Calculated properties

Q: What does scalar-relativistic MP2 give for the Kr + Au system (two neutral atoms in free space) (state: lowest found, energy reference: free atoms) (remark: not checked against measurements)?
A: The interaction energy at a separation of 1.1 Å is 151.6 eV, the interaction energy at a separation of 1.2 Å is 97.22 eV, the interaction energy at a separation of 1.3 Å is 63.05 eV, the interaction energy at a separation of 1.4 Å is 41.13 eV, the interaction energy at a separation of 1.5 Å is 26.85 eV and the interaction energy at a separation of 1.6 Å is 17.48 eV.

Task: estimate the scalar-relativistic ωB97M-V result for the Cl + Se system (two neutral atoms in free space) (state: lowest found, energy reference: free atoms) (remark: not checked against measurements).
Answer: interaction energy at a separation of 0.2 Å 10756.0 eV, interaction energy at a separation of 0.25 Å 6598.8 eV, interaction energy at a separation of 0.3 Å 4275.6 eV, interaction energy at a separation of 0.35 Å 2921.6 eV, interaction energy at a separation of 0.4 Å 2092.5 eV and interaction energy at a separation of 0.45 Å 1546.3 eV

Task: estimate the scalar-relativistic r²SCAN result for the Al + Cs system (two neutral atoms in free space) (state: lowest found, energy reference: free atoms) (remark: not checked against measurements).
Answer: interaction energy at a separation of 2 Å 4.433 eV, interaction energy at a separation of 2.2 Å 1.974 eV, interaction energy at a separation of 2.4 Å 0.648 eV, interaction energy at a separation of 2.6 Å -0.074 eV and interaction energy at a separation of 2.8 Å -0.457 eV

Q: What does scalar-relativistic PBE0 give for the Si + Nb system (two neutral atoms in free space) (state: lowest found, energy reference: free atoms) (remark: not checked against measurements)?
A: The interaction energy at a separation of 0.5 Å is 1118.4 eV, the interaction energy at a separation of 0.6 Å is 629.0 eV, the interaction energy at a separation of 0.7 Å is 385.7 eV, the interaction energy at a separation of 0.8 Å is 250.4 eV, the interaction energy at a separation of 0.9 Å is 165.0 eV and the interaction energy at a separation of 1 Å is 106.9 eV.

Q: What does scalar-relativistic LDA give for an isolated pair of neutral O and Lu atoms (lowest electronic state found, relative to the separate atoms) (remark: not checked against measurements)?
A: The interaction energy at a separation of 0.2 Å is 8983.5 eV, the interaction energy at a separation of 0.25 Å is 5469.5 eV, the interaction energy at a separation of 0.3 Å is 3547.0 eV, the interaction energy at a separation of 0.35 Å is 2369.0 eV, the interaction energy at a separation of 0.4 Å is 1623.7 eV and the interaction energy at a separation of 0.45 Å is 1144.6 eV.

Q: What does scalar-relativistic MP2 give for an isolated pair of neutral Fe and Hf atoms (lowest electronic state found, relative to the separate atoms) (remark: not checked against measurements; lacks spin-orbit coupling, which matters here; less sure, as one determinant describes the pair poorly)?
A: The interaction energy at a separation of 1.1 Å is 63.45 eV.

Q: What does scalar-relativistic r²SCAN give for the Cs + Hg system (two neutral atoms in free space) (state: lowest found, energy reference: free atoms) (remark: not checked against measurements)?
A: The interaction energy at a separation of 2.6 Å is 1.528 eV, the interaction energy at a separation of 2.8 Å is 0.916 eV, the interaction energy at a separation of 3 Å is 0.472 eV, the interaction energy at a separation of 3.25 Å is 0.149 eV, the interaction energy at a separation of 3.5 Å is -0.007 eV and the interaction energy at a separation of 3.75 Å is -0.075 eV.

Q: What does scalar-relativistic r²SCAN give for the Li + Sc system (two neutral atoms in free space) (state: lowest found, energy reference: free atoms) (remark: not checked against measurements)?
A: The interaction energy at a separation of 1.3 Å is 5.958 eV, the interaction energy at a separation of 1.4 Å is 4.071 eV, the interaction energy at a separation of 1.5 Å is 2.834 eV, the interaction energy at a separation of 1.6 Å is 1.976 eV, the interaction energy at a separation of 1.8 Å is 0.835 eV and the interaction energy at a separation of 2 Å is 0.117 eV.